First-principles data

r2SCAN+rVV10 on r2SCAN geometries gives the recoil ejection of Cl from the surface of HCl-modified H-Si(111) (originally one H on each top Si, 2.6 HCl/nm² added) (outermost Cl atom with 1 Cl-Si bond to the surface, recoil along the outward surface normal, 1.15 nm² cell, 0 K) (remark: the same calculation in r2SCAN missed its lab check on differences between elements' cohesive energies) an unrelaxed binding energy of Cl (cost of removal as a neutral atom, all atoms fixed) of 4.53 eV.

PBEsol on r2SCAN geometries predicts that the recoil ejection of O from the surface of bare α-quartz SiO2(0001), closed by siloxane bridges (kick 50° from the outward normal at a random open azimuth to the O atom, which has 2 O-Si bonds to the surface and is outermost, 1.44 nm² cell at 0 K) (remark: not checked against measurements) has an unrelaxed binding energy of O (cost of removal as a neutral atom, all atoms fixed) of 9.23 eV.